DFT results

crystal	symmetry	theory	remark	E_form [eV per atom]
Ge2BiGaTe5	Cm, #8	vdW-DF2	-	-0.12
Sc4AsSbPBi	P2/m, #10	HSE	-	-1.21
RuIrCu	P4/nmm, #129	HSE	doubtful: it includes the strain energy of another functional's geometry	0.06
LiAgZn2	Fm-3m	PET-OMAD-S (machine-learned potential)	-	-0.18
LaInSiSn	Pmmm, #47	r²SCAN	-	-0.39
ScSbO4	Cmmm, #65	WC	-	-2.41
In2GaSe3	C2/m	PET-OMat-S+D3(BJ) (machine-learned potential)	-	-0.49
SnGe3Te8	P-4, #81	LDA	doubtful: it includes the strain energy of another functional's geometry	0.04